DFT results

According to Boltzmann equation in r2SCAN+U, CoCrO4 in Cmcm has a wave-like tunneling fraction of the lattice thermal conductivity at room temperature from the Boltzmann transport equation with r2SCAN+U of 3.22 % and a mean relative phonon linewidth at room temperature (BTE, r2SCAN+U) of 1.76 %.
At the Boltzmann equation in r2SCAN+U+rVV10 level, trigonal Ge2Te3 in P-31m, No. 162 shows a wave-like tunneling fraction of the lattice thermal conductivity at room temperature from the Boltzmann transport equation with r2SCAN+U of 6.13 % and a mean relative phonon linewidth at room temperature (BTE, r2SCAN+U) of 2.56 %.